- Sr2Rh3ZnSb4 [P-4m2]: DFT-r2SCAN states at the Fermi level 0.44 per eV per atom
- Co2Pr5B6 [R-3m]: DFT-r2SCAN states at the Fermi level 0.28 per eV per atom